First-principles data

Q: What does PET-OMat-S (machine-learned potential) give for phosphorus substituting for sulfur in cubic Au₂S in No. 224 (substitution level 1/8)?
A: The substitution energy is 0.6 eV.

Q: What does PBE0@PBE give for a (110)-oriented surface of 3C-GaP (thickness t = 11.7 Å)?
A: The ionisation energy is 6.1 eV.
As measured, it has an ionisation energy of 5.98 eV (single crystal, (110) face, 1x1 surface).

Task: estimate the DFT (PBE) result for a (001)-oriented surface of monoclinic Hg₂P₃Cl in No. 15 (thickness t = 7.5 Å) (remark: doubtful: a missing or small moment may come from starting with too little spin, or none).
Answer: ionisation energy 5.2 eV

Q: What does DFT (PBEsol) give for a (010)-oriented surface of monoclinic GaAlS₃ in No. 12 (thickness t = 5.4 Å) (remark: doubtful: the cells may differ in a second way, such as a distortion that only some of them made, so their differences needn't come from the stated change)?
A: The surface energy γ is 0.3 J m-2.

Task: estimate the DFT-LDA result for the (110) surface of delta′-Ti2N in I41/amd (4.4 Å film).
Answer: D(E) averaged from about 0.2 eV below to about 0.2 eV above EF 1.244 states/eV per atom

Q: What does DFT (PBEsol) give for a (100)-oriented surface of monoclinic Hf₃C₂N in No. 12 (thickness t = 6.8 Å)?
A: The average nearest-neighbor distance is 2.238 angstrom, the slab thickness between the outermost nuclei is 4.657 angstrom and the separation of the closest pair of atoms is 2.189 angstrom.

Q: What does DFT (PBEsol) give for silver substituting for indium (site 1 of 4) in orthorhombic Au₂In₂SnSb in No. 25 (substitution level 1/8)?
A: The D(E) averaged from about 0.4 eV below to about 0.4 eV above EF is 0.386 states/eV per atom.

Task: estimate the DFT-LDA result for a sheet of GeBiSbSe4 in R3m (2 layers).
Answer: cleaving energy 0.4 J m-2